Calculations on a surface Ti atom (bonded to 8 Si, and to O of the adsorbate; 0.1 Å above the adsorbate-free surface's top heavy atom; one of 2 alike) beside intact adsorbed MoO2Cl2 on TiSi₂(001) (Strukturbericht C54, clean surface) (coverage 0.64 per nm²) with PBEsol ΔSCF on r2SCAN+rVV10 geometries (remark: its lab check passed, but had no case like this; the thin slab distorts; the surface is metastable, as it has a lower form; partly dissociated, with a bond stretched by over 18%; at best metastable, as a reacted form is lower) yield a Ti 2p3/2 binding energy shift relative to the substrate peak of 0.75 eV.
Calculations on a surface Ti atom (bonded to 5 N, and to O of the adsorbate; 0.1 Å below the adsorbate-free surface's top heavy atom; one of 2 alike) beside intact adsorbed MeSO3H on clean TiN(100) slab (coverage 0.86 per nm²) with RPBE ΔSCF on r2SCAN+rVV10 geometries (remark: its lab check passed, but had no case like this; at best metastable, as a reacted form is lower) yield a Ti 2p3/2 binding energy shift relative to the substrate peak of 0.04 eV.